Computed values

According to r2SCAN, cubic zirconium nitride (ZrN) (space group Fm-3m) (under hydrostatic tension) has a distance between the Zr-N neighbours that the load stretches most (at 0% mean linear strain) of 2.293 Å, a distance between the Zr-N neighbours that the load stretches most (at 0.8% mean linear strain) of 2.311 Å, a distance between the Zr-N neighbours that the load stretches most (at 2% mean linear strain) of 2.339 Å, a distance between the Zr-N neighbours that the load stretches most (at 4% mean linear strain) of 2.385 Å and a distance between the Zr-N neighbours that the load stretches most (at 6% mean linear strain) of 2.431 Å.